At the PBEsol on HSE06 geometries level, Ga at the Ge position in rutile GeO2 (P42/mnm) (charge 0, spin 1/2, about Cs symmetry, nucleus: Ge with 6 O at 1.83 to 1.97 Å, 1.97 Å from the atom with the most spin) (remark: the isotropic part lacks core polarization) shows a ⁷³Ge isotropic HF parameter a of 5.89 MHz and a ⁷³Ge anisotropic hf coupling A_aniso (A∥ = A_iso + 2A_aniso) of 0.12 MHz.
According to DD-PBE0 on HSE06 geometries, a substitutional Cu impurity in diamond-cubic Ge (Fd-3m) (at the measured lattice, charge 0, spin 1/2, about Cs symmetry, nucleus: Ge with 4 Ge at 2.45 to 2.46 Å, 3.99 Å from the atom with the most spin, mean of 2 alike) (remark: probably depends on the cell's size; sensitive to the k-mesh; rough, as it's sensitive to the k-mesh; the isotropic part lacks core polarization) has a ⁷³Ge isotropic HF parameter a of -4.57 MHz and a ⁷³Ge anisotropic hf coupling A_aniso (A∥ = A_iso + 2A_aniso) of -2.13 MHz.
According to PBEsol on HSE06 geometries, a complex of Ga at the Si position and Ga at the Si position in zinc-blende Si0.5Ge0.5 (an ordered alloy, charge -1, spin 1/2, about C2v symmetry, nucleus: Ge with 3 Si at 2.39 to 2.40 Å and 1 Ga at 2.45 Å, 3.92 Å from the atom with the most spin, mean of 2 alike) (remark: the cell is far too small for this state; the isotropic part lacks core polarization) has a ⁷³Ge isotropic HF parameter a of -6.02 MHz and a ⁷³Ge anisotropic hf coupling A_aniso (A∥ = A_iso + 2A_aniso) of -2.45 MHz.
At the DD-PBE0 on HSE06 geometries level, a complex of a missing Al atom and Ge at the Al position in alpha-Al2O3 (charge -1, spin 1/2, about C1 symmetry, nucleus: Ge with 6 O at 1.84 to 1.95 Å, part of the defect, 7.94 Å from the atom with the most spin) (remark: the isotropic part lacks core polarization) shows a ⁷³Ge isotropic HF parameter a of 0.11 MHz and a ⁷³Ge anisotropic hf coupling A_aniso (A∥ = A_iso + 2A_aniso) of -0.02 MHz.